Formula	System	Theory	Remark	Result
bare W(110) slab	C atom (bonded to H and 2 C, and to W of the surface) of intact adsorbed Ru(EtCp)2, 0.88 nm⁻² coverage	r2SCAN on r2SCAN+rVV10 geometries	partly dissociated, with a bond stretched by over 18%	C Bader charge (ground state) -0.20 e
α-cristobalite SiO2(101) with 4.9 single silanols per nm²	C atom (in a molecule with no bond to the surface; bonded to 3 H and N; one of 4 alike) of intact adsorbed tetramethylethylenediamine, coverage 0.61 per nm²	r2SCAN on r2SCAN+rVV10 geometries	-	C Bader charge (ground state) 0.31 e; net Bader charge of the core-ionized carbon atom, core-hole charge included -0.76 e; ΔN$_{Bader}$ of the adsorbate (core-hole state minus ground state, overestimates charge transfer) 0.06; range of initial-state C 1s core-level shifts among like atoms (max − min) 0.24 eV
hydroxyl-covered hexagonal La$_{2}$O$_{3}$(0001) bearing 10.0 OH groups per square nanometer	C atom (bonded to H and 2 C) of intact adsorbed hexafluoroacetylacetone (enol), 0.83 nm⁻² coverage	r2SCAN on r2SCAN+rVV10 geometries	one of several forms of this termination; the surface is metastable, as it has a lower form; a bond of the surface opens; a little less sure, as it converged slowly	net Bader charge of the core-ionized carbon atom, core-hole charge included -1.20 e; ΔN$_{Bader}$ of the adsorbate (core-hole state minus ground state, overestimates charge transfer) 0.17
bare Co(0001) slab	C atom (bonded to H, 2 C and Ru; C-C 1.42 Å, C-Ru 2.20 Å; one of 6 alike) of intact adsorbed (benzene)(1,3-cyclohexadiene)ruthenium, 1.19 nm⁻² coverage	r2SCAN on r2SCAN+rVV10 geometries	partly dissociated, with a bond stretched by over 18%; a charge-transfer final state, so the main line may lie higher	net Bader charge of the core-ionized carbon atom, core-hole charge included -1.25 e; ΔN$_{Bader}$ of the adsorbate (core-hole state minus ground state, overestimates charge transfer) 0.88